Simulation summary

We ran HSE06 on r2SCAN geometries on a Ga atom (bonded to 4 O; 3.93 Å from the defect) at an O vacancy (charge +2; the missing O was bonded to 1 Ga and 2 Zn; nearest metals Zn at 2.1 Å, Ga at 2.5 Å, Zn at 2.5 Å, Ga at 2.6 Å and Ga at 3.7 Å) in amorphous Ga-Zn-O with Ga:Zn = 1:2 (remark: such values missed their lab check; a learned potential made the glass) and found that its C_Q(⁷¹Ga) is -11.0 MHz.
When the initial uptake of bis(cyclopentadienyl)cobalt after the inhibitor acetylacetone (enol) (100 Pa; a full layer wherever it stays) on bare Cu(111) versus methylated amorphous SiO2 (a model of SiOCH), with 2.8 Si-CH3 and 1.4 OH per nm² (10 Pa precursor partial pressure) is calculated with transition-state theory on rev-vdW-DF2//r2SCAN+rVV10 (no better than guessing on published processes) (remark: this method missed its lab check on sticking probabilities; first steps on ideal surfaces, not a film's selectivity; one patch of a glass that a learned potential made; the slab may have a lower form; this approach missed its lab check on selectivity; uptake on Cu(111) is rough), the log10 of the uptake rate ratio of Cu(111) to SiOCH at 150 °C is 10.5, the log10 of the uptake rate ratio of Cu(111) to SiOCH at 250 °C is 7.4 and the log10 of the uptake rate ratio of Cu(111) to SiOCH at 350 °C is 5.4.
We ran HISS on a Ga dangling bond back-bonded to three N atoms near the interface of SiO2 on the polar faces of Al0.25Ga0.75N (0.6 Å into the Al0.25Ga0.75N from interface 1, the metal face, (0001), of Al0.25Ga0.75N against SiO2, total charge 0, reaction: Ga• + HF → Ga-F + H) (remark: one path at one site in one model; the released atom ends up bonded, not free; an end point may not be fully relaxed; the start is hardly a minimum; more than one step, with one saddle converged; no saddle lies above both ends; not checked against measurements) and found that its E_a (forward) is 0.00 eV.
We ran ωB97X-D3(BJ) on gaseous Ni(CO)2(OH2) (name: aquadicarbonylnickel) and found that its Ni–C distance (center to ligand) is 1.761 angstrom, its Ni–O distance (center to ligand) is 2.090 angstrom, its C–Ni–C angle is 122 degrees and its C-Ni-O bond angle is 119 degrees.